## AgO<sub>2</sub>Y (space group #194), neutral silver monovacancy (V<sub>Ag</sub>), 32 atoms per supercell
TPSS results
net magnetic moment of the simulation cell (spin only): 1 Bohr magnetons
maximum spin magnetic moment on a single atom: 0.066 Bohr magnetons

## Ni (space group Fm-3m), (111) surface, 5.9 Å film
MACE-MPA-0 (machine-learned potential) results
surface energy: 2.38 J/m2
lab value: Ni (Fm-3m): mean surface energy = 2.28 J/m² (solid-vapor surface)